dehydrated amorphous SiO2 with 1.4 free OH groups per nm² and strained, exposed Si atoms, inhibitor layer of aniline (bound by aniline → C6H6N* + H*, opening a bond of the surface), grafting density 0.7 molecules/nm², 1.45 nm² simulation cell by r²SCAN+rVV10 (remark: one patch of a glass that a learned potential made; sensitive to the site; the slab has a lower form) -> highest occupied level of the slab (relative to vacuum) -5.78 eV, lowest unoccupied level of the slab (relative to vacuum) -1.82 eV
elemental ruthenium (Ru) (P63/mmc, No. 194), Pt on Ru's site at the I1 stacking fault on (0001) by RPBE on r²SCAN geometries (remark: not checked against measurements; the reference site may not be converged) -> segregation energy (on the site nearest the fault plane, negative if bound) -0.239 eV
zinc-blende AlAs (F-43m), interstitial H next to interstitial H, in its lowest form at each charge by DD-r²SCAN (remark: not checked against measurements) -> lowest principal value of the elastic dipole (positive if it expands the crystal) (charge 0) 1.8 eV, middle principal value of the elastic dipole (positive if it expands the crystal) (charge 0) 2.7 eV, highest principal value of the elastic dipole (positive if it expands the crystal) (charge 0) 2.7 eV
bare tungsten(110), reaction MoCl5 → MoCl4* + Cl* at a full inhibitor layer of pyridine (bound by pyridine → C5H4N* + ½ H2; 4.7 per nm²), 1.48 nm² surface unit cell, gas-phase pressure of 10 Pa by transition-state theory on rev-vdW-DF2//r²SCAN+rVV10 (remark: not checked against measurements; each molecule is taken to wait as the bound ion; from a constrained structure, not a true saddle; the adsorbed precursor is ionized, so this holds only at about one per cell; the inhibitors move aside, over an unknown barrier; the product can fall back, so it assumes a further step that takes 1 s; the top may be a constrained point on the way into the layer; with estimated vibrations) -> log10 of the net rate per site in s⁻¹, ignoring competing reactions (250 °C) -5.6, log10 of the net rate per site in s⁻¹, ignoring competing reactions (400 °C) -5.1, log10 of the net rate per site in s⁻¹, ignoring competing reactions (550 °C) -6.6
otherwise H-covered Ge(110), reaction BH3(g) → BH2* + H* (dissociative adsorption) at two bonded surface atoms (bare Ge and bare Ge), 1.36 nm² cell by transition-state theory on HSE06-D3(BJ)//r²SCAN+rVV10 with a CCSD(T) cluster correction (remark: r2SCAN+rVV10 missed its lab check on barriers) -> log10 of the rate constant of crossing the barrier in s⁻¹ (from the start of the path, 300 °C) 10.4, log10 of the rate constant of crossing the barrier in s⁻¹ (from the start of the path, 400 °C) 10.7, log10 of the rate constant of crossing the barrier in s⁻¹ (from the start of the path, 500 °C) 10.8
Zr dopant on the Ti sublattice at the (100)-plane 180° domain wall in tetragonal PbTiO3, film lattice parameters a and b pinned to SrTiO3, defect charge 0, on site (0.5, 0.5, 0.5) of the non-polar prototype cell, one defect in every 65 Å² of wall plane by LDA on r²SCAN+rVV10 geometries (remark: not checked against measurements) -> binding energy to the wall (positive if they attract) 0.083 eV, size of its energy difference between the two domains 0.002 eV
amorphous InGaZnO4 quenched at 3 K/ps, O atom (bonded to 2 In and 1 Zn; 2.95 Å from the defect) at an O vacancy holding two H (charge 0; as two H on metals; the missing O was bonded to 1 In, 1 Ga and 2 Zn; nearest metals Ga at 1.9 Å, Zn at 2.2 Å, In at 2.4 Å, Zn at 2.5 Å and Ga at 3.5 Å) by r2SCAN (remark: not checked against measurements; a learned potential made the glass; with the core hole its sign may differ) -> initial-state O 1s binding-energy shift (relative to its element's mean in the defect-free film) -0.35 eV, initial-state O 1s binding-energy shift (relative to the same atom without the defect) 0.09 eV
4H-carborundum, hydrogen in an interstitial position adjacent to a native carbon interstitial (H_i–C_i), 4H polytype, charge +1, on the C site with 4 Si at 1.88 to 1.90 Å, atom: C with 1 H at 1.09 Å, 1 C at 1.34 Å and 2 Si at 1.86 Å, part of the defect by r²SCAN ΔSCF (remark: such values missed their lab check; it made C-H's shift too negative) -> core-level C 1s binding-energy shift (relative to the mean over C's sites in the perfect crystal) 1.34 eV
Zr5Pb3 (P63/mcm), r2SCAN structure by LAK + Boltzmann transport with a constant mean free path (remark: not checked against measurements) -> transverse orbital magnetoresistance Δρ/ρ (averaged over three axes, with field times mean free path at 100 T nm) 2.2 %, transverse orbital magnetoresistance Δρ/ρ (averaged over three axes, with field times mean free path at 1000 T nm) 58 %, longitudinal orbital magnetoresistance Δρ/ρ (averaged over three axes, with field times mean free path at 100 T nm) 1.1 %, longitudinal orbital magnetoresistance Δρ/ρ (averaged over three axes, with field times mean free path at 1000 T nm) 21 %
the gas-phase dissociation ZrCl4(SMe2) → ZrCl4 + Me2S by r²SCAN-D4//ωB97X-D3(BJ) (remark: not checked against measurements) -> bond dissociation energy at 0 K 0.74 eV
uncovered (111) face of CoSi2 with a terminal silicon–cobalt–silicon trilayer, surface Co atom (bonded to 7 Si, and to Cl of the adsorbate; 0.5 Å below the adsorbate-free surface's top heavy atom) beside reacted SiH3Cl (split into SiH3 (on Co and Si) and Cl (on Co and Si)), surface coverage 0.91 nm⁻² by RPBE ΔSCF on r²SCAN+rVV10 geometries (remark: its lab check passed, but had no case like this; other products may be lower) -> core-level Co 2p3/2 binding-energy shift (relative to the substrate's own line) -0.32 eV
AlN(0001), with OH on three in four of the top Al atoms and H2O on the rest, Hf atom (in Cl3Hf; bonded to 3 Cl, and to 3 O of the surface) of reacted HfCl4 (split into Cl3Hf (on O) and Cl (with no bond to the surface)), coverage 1.00 per nm² by r²SCAN on r²SCAN+rVV10 geometries (remark: the slab has an unscreened polarization field; the surface is metastable, as it has a lower form; other products may be lower) -> Bader charge of Hf (ground state) 2.55 e, Bader charge of Hf (with the core hole, counting its charge) 2.60 e, adsorbate's gain of Bader electrons with the core hole (which overstates the charge transfer) 0.34
hexagonal cadmium monosulfide, zirconium atom occupying a cadmium lattice site (ZrCd) by DD-RSH-CAM -> emission width at 300 K (hole capture at charge +1) 0.38 eV
gaseous HfCl2I⁺, singlet, cation of: dichloroiodohafnium by ωB97X-D3(BJ) -> Hf-Cl distance (center to ligand) 2.256 Å, Hf-I distance 2.577 Å, Cl-Hf-Cl angle 112 degrees, Cl-Hf-I angle 111 degrees
coherently strained Ag on Al(100) by RPBE (remark: the same calculation in r2SCAN+rVV10 missed its lab check on wetting) -> energy per atom to add monolayer 1 from the unstrained bulk metal (negative if it wets) -0.17 eV, energy per atom to add monolayer 2 from the unstrained bulk metal 0.04 eV, energy per atom to add monolayer 3 from the unstrained bulk metal -0.02 eV, change in surface energy from the first monolayer, against the bulk metal -0.34 J/m², binding energy per atom of the first monolayer against free atoms (positive if bound) 2.19 eV, energy per atom to bury the first monolayer under the substrate's top layer 0.21 eV
o-hafnium(IV) oxide (Pca21, No. 29), vacant oxygen site (VO), on O bonded to 4 Hf at 2.18 Å on average, magnetization 0 μB per cell at charge +2 and 1 μB per cell at charge +1, not the lowest-energy form at charge +1 by DD-r²SCAN (remark: such barriers missed their lab check, and real ones can be far lower) -> Marcus capture barrier (electron capture at charge +2) 0.26 eV, classical capture barrier from the configuration-coordinate curves (hole capture at charge +1) 1.90 eV, Marcus capture barrier (hole capture at charge +1) 1.20 eV
AuAl (P21/m), off-center O on Au's site, the 2e Au site whose nearest neighbor is Al at 2.59 Å, cell with β = 92° by LAK + defect scattering theory (remark: not checked against measurements) -> residual resistivity in the dilute limit (averaged over directions) 19.2 μΩ cm per at.%
Si2H6_ad → SiH3SiH2_ad + H_ad on δ-Ni2Si (100) (Ni-terminated, axes b < a < c) by rev-vdW-DF2 (remark: not checked against measurements; a bond is so stretched that an adsorbate may be little more than its pieces) -> reaction energy (each species adsorbed separately) -0.13 eV
the aqueous oxidation of the Si-C bond of SiF3-CH3 (a cluster model of a low-k organosilicate) by HO2⁻, 3 further explicit waters, etchant at 1 mol/L, multistep oxidation by PBE0-D3(BJ)/SMD//B3LYP-D4 (remark: this method missed its lab check; no saddle was found, so a constrained structure stands in for it; in ωB97M-V/SMD it lies below a neighboring minimum, so is no barrier from that side; a structure keeps a stray imaginary mode) -> Gibbs energy of the first transition state relative to the separated reactants (Si-O forms, 25 °C) 23.6 kJ/mol
pair of neutral Fe and Sb atoms in vacuum, lowest state found, head-on (180° c.m. scattering), c.m. energies by scalar-relativistic PBE0 (remark: not checked against measurements) -> distance of closest approach (at 1 eV) 1.928 Å, distance of closest approach (at 3 eV) 1.819 Å, distance of closest approach (at 10 eV) 1.620 Å, distance of closest approach (at 30 eV) 1.385 Å, distance of closest approach (at 100 eV) 1.108 Å, distance of closest approach (at 300 eV) 0.858 Å
gas-phase reaction TiCl(NH2)3 → TiCl(NH2)2 + NH2 by CCSD(T)//PBE0-D3(BJ) (remark: not checked against measurements) -> bond dissociation enthalpy at 298 K 358.0 kJ/mol
peroxide defect formed by hole self-trapping (charge state +2) in amorphous In-Ga-Zn-O (In:Ga:Zn = 10:1:1), on atoms within a few Å of an O site at the top of the valence band, originally bonded to Ga at 1.89 Å, In at 2.10 Å, In at 2.25 Å, In at 2.38 Å, Fermi level at the conduction band minimum, against the perfect film by DD-PBE0 (remark: a learned potential made the glass; not checked against measurements, and a related check on crystals missed; one site in one model; includes a lasting rearrangement of the glass) -> formation energy (charge +2) 2.99 eV
gaseous Ru(C2H4)(CO), name: carbonyl(ethylene)ruthenium by ωB97X-D3(BJ) (remark: a ground state's spin is unsure) -> zero-point energy 1.697 eV
hydroxylated MgO(111), with 13.1 bridging OH per nm², O atom (in ClMoO2; bonded to Mo; accepting an H bond from O; one of 2 alike) of the adsorbed product of the step O-H* + MoO2Cl2 → O-MoO2Cl* + HCl, coverage 1.09 per nm² by PBEsol ΔSCF on r²SCAN+rVV10 geometries (remark: not checked against measurements; the product may have lower forms; less sure, as electrons probably drifted into a level that the hole pulls down) -> core-level O 1s binding-energy shift (relative to O bonded to Mo in gaseous MoO2Cl2) -5.09 eV
the gas-phase reaction WCp(CO)2(NO) → WCp(CO)(NO) + CO by a collision-limit estimate on ωB97M(2)//PBE0-D3(BJ) (remark: not checked against measurements; a ground state's spin is unsure) -> log10 of an upper bound on the high-pressure rate constant in s⁻¹ (200 °C) -9.8, log10 of an upper bound on the high-pressure rate constant in s⁻¹ (300 °C) -4.9, log10 of an upper bound on the high-pressure rate constant in s⁻¹ (400 °C) -1.5
interstitial O near the interface of amorphous Al2O3 on amorphous InGaZnO4, 5.3 Å into the amorphous InGaZnO4 from interface 2, bonded to 1 Ga + 1 O + 1 Zn at charge +2, bonded to 1 Ga + 2 In at charge -2, Fermi level at the VBM of amorphous InGaZnO4, against O2 molecules by r2SCAN (remark: one site in one model; not checked against measurements) -> formation energy (charge +1) 0.39 eV, formation energy (charge 0) 1.00 eV, formation energy (charge -1) 2.10 eV
a free-standing (101) film of 10 cation layers cut from polar orthorhombic (Pca21) Hf0.5Zr0.5O2, polar axis c, Hf and Zr in alternate planes, bare by r²SCAN+rVV10 (remark: not checked against measurements) -> mean bond length of O bound to 2 cations (at the polarization's positive face) 2.01 Å, mean Bader charge of O bound to 2 cations (at the polarization's positive face) -1.25 e, mean bond length of O bound to 3 cations (at the polarization's positive face) 2.14 Å, mean Bader charge of O bound to 3 cations (at the polarization's positive face) -1.32 e
reaction Al(C2H5)(Cp)* → Al(Cp)* + C2H5* on Al-terminated Al3Ti(110) by rev-vdW-DF2 (remark: this method missed its lab check; the saddle has no imaginary mode on a rigid slab) -> activation barrier from the adsorbed reactant 0.07 eV
splitting of a free InFBr molecule into neutral InBr and F fragments by CCSD(T)//ωB97X-D3(BJ) (remark: not checked against measurements) -> bond dissociation energy at 0 K 2.72 eV
amorphous mixed oxide of indium, gallium and zinc in the atomic proportions 1:3:6, O atom (bonded to 4 Zn at 1.94 to 2.05 Å), non-defective cell, melt-quench realization 3 by HSE06 on r²SCAN geometries (remark: such values missed their lab check; a learned potential made the glass) -> quadrupole coupling C_Q of ¹⁷O -2.89 MHz
TaIr (Pmma), r2SCAN structure, axes b < c < a by r2SCAN -> ballistic conductance per area (across the (111) plane) 0.955 ×10¹⁵ S/m²
SiHF2* ⟶ SiHF* + F* dissociation on the mixed Ru/Si-terminated (110) facet of RuSi (CsCl type) by harmonic transition-state theory on r²SCAN+rVV10//rev-vdW-DF2 (remark: the same calculation in rev-vdW-DF2 missed its lab check on barriers) -> log10 of the forward rate constant in s⁻¹ (200 °C) -3.0, log10 of the forward rate constant in s⁻¹ (300 °C) -0.2, log10 of the forward rate constant in s⁻¹ (400 °C) 1.8, log10 of the backward rate constant in s⁻¹ (300 °C, per site at unit coverages) 9.6